reaction Ru(chd)(CO)3* → Ru(CO)3* + chd* on Ru(0001) precovered with 7.5 H per nm², 1.59 nm² cell, chd: 1,3-cyclohexadiene by rev-vdW-DF2 (remark: this method missed its lab check on clean surfaces' barriers; DFT didn't follow the whole path; the clean surface's value is doubtful) -> TS energy shift, covered minus clean surface, gas-referenced 0.38 eV
reaction Mo(C6H6)2* + O* → Mo(C6H6)* + cyclo[CH(O)CHCHCHCHCH]* on Mo(110) precovered with 9.1 O per nm², slab area 1.75 × 10⁻¹⁴ cm² per cell by RPBE//rev-vdW-DF2 (remark: the barrier may be far too high, as the path may not begin at the reactant's lowest pose; a lower path, on which other bonds change too, may exist; the clean surface's value is doubtful; DFT didn't follow the whole path; the clean surface's cell may differ in width; it binds differently on the clean surface) -> TS energy shift, covered minus clean surface, gas-referenced 1.46 eV